Calculated properties

- O vacancy in the near-interface region of crystalline monoclinic HfO2(001) on amorphous SiO2, 0.8 Å into the monoclinic HfO2 from interface 2: DFT (r2SCAN) (remark: one site in one model; shallow levels aren't counted; a lower state of another sort isn't counted) stable charge with the Fermi level at the VBM of monoclinic HfO2 2 e, stable charge with the Fermi level at the CBM of monoclinic HfO2 -1 e